First-principles data

DFT (r2SCAN) gives orthorhombic Zr-Ni compound ZrNi (space group Pnma, #62) a unscreened plasma energy of free electrons of 3.28 eV, a least unscreened plasma energy over polarisations of 2.83 eV, a lowest plasmon of 16.23 eV, a sunlight absorbed by an opaque piece of 41 %, a daylight through a 10 nm film of 21 % and a width of hyperbolic range of 0.00 eV.